Simulation summary

Task: estimate the GGA-PBE result for VNCl (space group Cmmm) (under an applied pressure of 4 GPa).
Answer: unit-cell edge length a 6.293 Å, length of lattice vector b 8.619 Å, c 2.967 Å, crystal density 4.144 g/cm³, ⟨dNN⟩ 2.049 Å and distance from nitrogen to the closest atom in its first coordination shell 1.869 Å

Task: estimate the r²SCAN result for Ni2In-type dicobalt germanide.
Answer: N(E) within ~0.2 eV of EF 0.944 states/eV per atom